First-principles data

We ran r2SCAN+rVV10 shifted to the HSE06 gap on Na2TcI6 (space group R-3) and found that its long-wavelength refractive index is 2.39, its ε∞ is 5.70, its refractive index at 589 nm is 3.26, its static electronic birefringence is 0.067, its refractive-index anisotropy at 589 nm is 0.365 and its direct-transition absorption onset at α = 1 × 10⁴ cm⁻¹ is 1.97 eV. When monoclinic Ba1 Mg1 Se4 Si1 (space group P2₁/m, No. 11) is calculated with r2SCAN+rVV10 shifted to the HSE06 gap, the long-wavelength refractive index is 2.37, the ε∞ is 5.62, the refractive index at 589 nm is 2.50, the static electronic birefringence is 0.070, the refractive-index anisotropy at 589 nm is 0.068 and the direct-transition absorption onset at α = 1 × 10⁴ cm⁻¹ is 3.36 eV. When monoclinic Ac2 Nd1 Te6 Tl3 (space group C2/m, No. 12) is calculated with r2SCAN+rVV10 shifted to the HSE06 gap, the long-wavelength refractive index is 2.88, the ε∞ is 8.27, the refractive index at 589 nm is 3.31, the static electronic birefringence is 0.003, the refractive-index anisotropy at 589 nm is 0.022 and the direct-transition absorption onset at α = 1 × 10⁴ cm⁻¹ is 2.38 eV. We ran r2SCAN shifted to the HSE06 gap on cubic Ag1 F6 K2 Na1 (space group Fm3̄m, No. 225) and found that its long-wavelength refractive index is 1.59, its ε∞ is 2.51, its refractive index at 589 nm is 1.64, its νd is 12, its direct-transition absorption onset at α = 1 × 10⁴ cm⁻¹ is 2.94 eV and its theoretical absorption onset energy minus bandgap is 0.08 eV. We ran r2SCAN+U+rVV10 shifted to the HSE06 gap on triclinic Cl6 Cr1 K2 Pb1 (space group P1̄, No. 2) and found that its long-wavelength refractive index is 1.79, its ε∞ is 3.21, its refractive index at 589 nm is 1.83, its static electronic birefringence is 0.049, its refractive-index anisotropy at 589 nm is 0.062 and its νd is 23. We ran r2SCAN shifted to the HSE06 gap + SOC on IrBiSb (space group P21/c) and found that its long-wavelength refractive index is 5.29, its ε∞ is 28.0, its refractive index at 589 nm is 4.51, its static electronic birefringence is 0.507, its refractive-index anisotropy at 589 nm is 0.685 and its direct-transition absorption onset at α = 1 × 10⁴ cm⁻¹ is 0.69 eV. We ran r2SCAN+U+rVV10 shifted to the HSE06 gap on triclinic Cl6 Ge1 K2 Mn1 (space group P1̄, No. 2) and found that its long-wavelength refractive index is 1.91, its ε∞ is 3.63, its refractive index at 589 nm is 1.97, its static electronic birefringence is 0.018, its refractive-index anisotropy at 589 nm is 0.024 and its νd is 18. We ran r2SCAN+U shifted to the HSE06 gap on rhombohedral Fe1 In1 O6 Zn3 (space group R3m, No. 160) and found that its long-wavelength refractive index is 2.00, its ε∞ is 4.01, its refractive index at 589 nm is 2.08, its static electronic birefringence is 0.034, its refractive-index anisotropy at 589 nm is 0.045 and its νd is 16. We ran r2SCAN+rVV10 shifted to the HSE06 gap on monoclinic Cs4 O4 Ru1 (space group C2/m, No. 12) and found that its long-wavelength refractive index is 2.01, its ε∞ is 4.06, its refractive index at 589 nm is 2.30, its static electronic birefringence is 0.239, its refractive-index anisotropy at 589 nm is 0.489 and its direct-transition absorption onset at α = 1 × 10⁴ cm⁻¹ is 2.10 eV. We ran r2SCAN+rVV10 shifted to the HSE06 gap on CaLaSbTe (space group R3m) and found that its long-wavelength refractive index is 3.09, its ε∞ is 9.53, its refractive index at 589 nm is 3.69, its static electronic birefringence is 0.089, its refractive-index anisotropy at 589 nm is 0.085 and its direct-transition absorption onset at α = 1 × 10⁴ cm⁻¹ is 1.53 eV. We ran r2SCAN shifted to the HSE06 gap on monoclinic Be3 K4 O5 (space group C2/c, No. 15) and found that its long-wavelength refractive index is 1.59, its ε∞ is 2.54, its refractive index at 589 nm is 1.61, its static electronic birefringence is 0.007, its refractive-index anisotropy at 589 nm is 0.009 and its νd is 49. When RbPaV2O7 (space group P4/mmm) is calculated with r2SCAN shifted to the HSE06 gap, the long-wavelength refractive index is 2.24, the ε∞ is 5.02, the refractive index at 589 nm is 2.45, the static electronic birefringence is 0.078, the refractive-index anisotropy at 589 nm is 0.028 and the direct-transition absorption onset at α = 1 × 10⁴ cm⁻¹ is 2.45 eV. When monoclinic Ba1 Br2 Hg1 O2 Pb1 (space group Cm, No. 8) is calculated with r2SCAN+rVV10 shifted to the HSE06 gap, the long-wavelength refractive index is 2.10, the ε∞ is 4.41, the refractive index at 589 nm is 2.17, the static electronic birefringence is 0.067, the refractive-index anisotropy at 589 nm is 0.072 and the νd is 21. We ran r2SCAN+rVV10 shifted to the HSE06 gap on K2SnGeCl6 (space group R3) and found that its long-wavelength refractive index is 1.87, its ε∞ is 3.50, its refractive index at 589 nm is 1.96, its static electronic birefringence is 0.020, its refractive-index anisotropy at 589 nm is 0.022 and its νd is 12. We ran r2SCAN+U+rVV10 shifted to the HSE06 gap on Na3Li3MnBr8 (space group R-3m) and found that its long-wavelength refractive index is 1.78, its ε∞ is 3.16, its refractive index at 589 nm is 1.81, its static electronic birefringence is 0.005, its refractive-index anisotropy at 589 nm is 0.006 and its νd is 36. When orthorhombic I4 O3 Pr4 (space group Pmm2, No. 25) is calculated with r2SCAN+rVV10 shifted to the HSE06 gap, the long-wavelength refractive index is 2.43, the ε∞ is 5.91, the refractive index at 589 nm is 2.23, the static electronic birefringence is 0.187, the refractive-index anisotropy at 589 nm is 0.731 and the direct-transition absorption onset at α = 1 × 10⁴ cm⁻¹ is 1.68 eV. We ran r2SCAN shifted to the HSE06 gap + SOC on orthorhombic Cl4 Fr1 Tl3 (space group Cmmm, No. 65) and found that its long-wavelength refractive index is 1.96, its ε∞ is 3.85, its refractive index at 589 nm is 2.04, its static electronic birefringence is 0.006, its refractive-index anisotropy at 589 nm is 0.006 and its νd is 17. We ran r2SCAN+rVV10 shifted to the HSE06 gap on trigonal Ga2 Mn2 S5 (space group P3̄m1, No. 164) and found that its long-wavelength refractive index is 2.53, its ε∞ is 6.41, its refractive index at 589 nm is 2.75, its static electronic birefringence is 0.131, its refractive-index anisotropy at 589 nm is 0.227 and its direct-transition absorption onset at α = 1 × 10⁴ cm⁻¹ is 2.23 eV. We ran r2SCAN shifted to the HSE06 gap on SrSnTeO6 (space group P-31c) and found that its long-wavelength refractive index is 1.78, its ε∞ is 3.18, its refractive index at 589 nm is 1.81, its static electronic birefringence is 0.047, its refractive-index anisotropy at 589 nm is 0.050 and its νd is 46. We ran r2SCAN shifted to the HSE06 gap on hexagonal C3 Eu4 I3 Li1 N6 (space group P6₃/mmc, No. 194) and found that its long-wavelength refractive index is 2.08, its ε∞ is 4.34, its refractive index at 589 nm is 2.22, its static electronic birefringence is 0.132, its refractive-index anisotropy at 589 nm is 0.121 and its direct-transition absorption onset at α = 1 × 10⁴ cm⁻¹ is 2.30 eV. We ran r2SCAN+U shifted to the HSE06 gap on monoclinic Ge1 Mn1 O3 (space group C2/c, No. 15) and found that its long-wavelength refractive index is 1.87, its ε∞ is 3.50, its refractive index at 589 nm is 1.91, its static electronic birefringence is 0.035, its refractive-index anisotropy at 589 nm is 0.036 and its νd is 28. Experimentally, Ge1 Mn1 O3 (orthopyroxene (enstatite type), Pbca) has a refractive index of 1.834 (single crystal, at 589 nm, greatest principal value). When triclinic H₂S·2HF (space group P1, No. 1) is calculated with r2SCAN+rVV10 shifted to the HSE06 gap, the long-wavelength refractive index is 1.46, the ε∞ is 2.14, the refractive index at 589 nm is 1.48, the static electronic birefringence is 0.066, the refractive-index anisotropy at 589 nm is 0.069 and the νd is 53. We ran r2SCAN shifted to the HSE06 gap on Ca6AsP2N (space group P21/c) and found that its long-wavelength refractive index is 2.68, its ε∞ is 7.18, its refractive index at 589 nm is 3.28, its static electronic birefringence is 0.063, its refractive-index anisotropy at 589 nm is 0.241 and its direct-transition absorption onset at α = 1 × 10⁴ cm⁻¹ is 2.03 eV. When rhombohedral Ba2 O6 Sr1 W1 (space group R3̄, No. 148) is calculated with r2SCAN shifted to the HSE06 gap, the long-wavelength refractive index is 2.03, the ε∞ is 4.11, the refractive index at 589 nm is 2.08, the static electronic birefringence is 0.016, the refractive-index anisotropy at 589 nm is 0.017 and the νd is 28. We ran r2SCAN+rVV10 shifted to the HSE06 gap on monoclinic C₆H₈FeN₈O₂S₂ (space group C2/c, No. 15) and found that its long-wavelength refractive index is 1.76, its ε∞ is 3.11, its refractive index at 589 nm is 1.80, its static electronic birefringence is 0.313, its refractive-index anisotropy at 589 nm is 0.341 and its νd is 32. We ran r2SCAN shifted to the HSE06 gap on trigonal Ag2 Ca1 F9 Rb3 (space group P3̄m1, No. 164) and found that its long-wavelength refractive index is 2.82, its ε∞ is 7.97, its static electronic birefringence is 0.897, its refractive-index anisotropy at 589 nm is 2.232, its direct-transition absorption onset at α = 1 × 10⁴ cm⁻¹ is 0.76 eV and its theoretical absorption onset energy minus bandgap is 0.00 eV. We ran r2SCAN+rVV10 shifted to the HSE06 gap on monoclinic P2 Se1 (space group Pm, No. 6) and found that its long-wavelength refractive index is 2.89, its ε∞ is 8.35, its refractive index at 589 nm is 3.32, its static electronic birefringence is 0.485, its refractive-index anisotropy at 589 nm is 0.570 and its direct-transition absorption onset at α = 1 × 10⁴ cm⁻¹ is 1.93 eV. When Na3Ag3ZnF8 (space group R-3m) is calculated with r2SCAN shifted to the HSE06 gap, the long-wavelength refractive index is 1.54, the ε∞ is 2.37, the refractive index at 589 nm is 1.56, the static electronic birefringence is 0.000, the refractive-index anisotropy at 589 nm is 0.001 and the νd is 48. When orthorhombic Al1 Cu1 Fe1 O4 (space group C222₁, No. 20) is calculated with r2SCAN+U shifted to the HSE06 gap, the long-wavelength refractive index is 2.02, the ε∞ is 4.07, the refractive index at 589 nm is 2.09, the static electronic birefringence is 0.152, the refractive-index anisotropy at 589 nm is 0.180 and the νd is 17. When orthorhombic As1 K1 Sr1 (space group Pnma, No. 62) is calculated with r2SCAN+rVV10 shifted to the HSE06 gap, the long-wavelength refractive index is 2.44, the ε∞ is 5.97, the refractive index at 589 nm is 2.85, the static electronic birefringence is 0.050, the refractive-index anisotropy at 589 nm is 0.241 and the direct-transition absorption onset at α = 1 × 10⁴ cm⁻¹ is 2.16 eV. We ran r2SCAN+rVV10 shifted to the HSE06 gap on monoclinic C₂H₆CsF₂Ga (space group C2/c, No. 15) and found that its long-wavelength refractive index is 1.53, its ε∞ is 2.36, its refractive index at 589 nm is 1.55, its static electronic birefringence is 0.045, its refractive-index anisotropy at 589 nm is 0.051 and its νd is 58. We ran r2SCAN shifted to the HSE06 gap on monoclinic Bi1 K1 P2 S6 (space group P2₁, No. 4) and found that its long-wavelength refractive index is 2.45, its ε∞ is 6.02, its refractive index at 589 nm is 2.63, its static electronic birefringence is 0.080, its refractive-index anisotropy at 589 nm is 0.094 and its νd is 10.